First-principles data

LiBaAs3P4 (P-1) | r²SCAN | computed E_gap 1.6 eV
BaFe2O4 (Cc) | r²SCAN+U | computed E_gap 3.5 eV
VO (Cmcm) | r²SCAN+U+rVV10 | computed E_gap 2.5 eV
LaAuO2 (Pnnm) | HSE | computed E_gap 3.3 eV
BaZnO2 (I-42d) | HSE | computed E_gap 3.9 eV
Rb2PtAs2 (Cmcm) | GGA-PBE | computed E_gap 0.4 eV
RbCdZrF7 (P2_1/m) | HSE | computed E_gap 7.8 eV
CsCl-type BaTe | HSE | computed E_gap 1.5 eV
VMnB4 (P6mm) | r²SCAN | computed E_gap 0.0 eV
Mn6FeGe2 (P4_2/mnm) | r²SCAN | computed E_gap 0.0 eV
ordered Hg0.5Cd0.5O (C2/m) | r²SCANh | computed E_gap 1.8 eV
Na2CdS2 (Ibam) | r²SCANh | computed E_gap 2.9 eV
BiMgS2Br (C2/m) | HSE | computed E_gap 3.0 eV
chalcopyrite TlAgSe2 | HSE | computed E_gap 0.1 eV [experiment: TlAgSe2 (phase not stated): band gap 0.72 eV]
YInN2 (Pna2_1) | HSE | computed E_gap 2.5 eV
RuP4 (P4_12_12) | HSE | computed E_gap 1.5 eV [experiment: RuP4 (r, CdP4 type, P21/c): band gap 0.38 eV (powder, 300 to 500 K, thermal gap, twice the resistivity activation energy, resistivity vs temperature)]
Rb2TlAlF6 (F-43m) | HSE06 with spin-orbit coupling | computed E_gap 6.5 eV
LuYCl6 (R-3) | r²SCAN0 | computed E_gap 7.2 eV
LuOF (P4/nmm) | r²SCAN+rVV10 | computed E_gap 4.9 eV
Li2Ba6Cd2S9 (P-3m1) | r²SCAN+rVV10 | computed E_gap 1.9 eV
C3H3S2Br (Cmcm) | r²SCAN+D4 | computed E_gap 1.6 eV
Na2V2P2O (I4/mmm) | r²SCAN+rVV10 | computed E_gap 0.0 eV
Cs2AsBrCl4 (I4mm) | HSE | computed E_gap 3.9 eV
Ca2H(BH4)3 (Cm) | QSGW | computed E_gap 8.1 eV